Crystal; Case; Method; Remark; Energy of molecular adsorption, with negative values meaning bound [eV]
bare tungsten(110); "HfCl4 adsorbed on a full inhibitor layer of CF3COOH (bound by CF3COOH → C2OF3* + O* + ½ H2; 3.4 per nm²), 1.48 nm² of surface per supercell"; r2SCAN+rVV10; not checked against measurements; -1.26
amorphous WO3 with 4.1 OH per nm² (a model of tungsten's native oxide); Hf(NO3)4 adsorbed, 1.46 nm² cell; HSE06-D3(BJ)//r2SCAN+rVV10; "not checked against measurements; one patch of a glass that a learned potential made"; -1.43